DFT (r2SCAN) run on Li diffusion along the Σ5 (210)[001] symmetric tilt grain boundary in fcc Rh (remark: this method missed its lab check) finished: E(substitutional Li) − E(most stable Li state there) = 0.01 eV, energy of the Li_Rh–V_Rh pair relative to the most stable Li state there = 0.83 eV, energy penalty for Li as an interstitial or interstitialcy relative to its most stable state there = 0.00 eV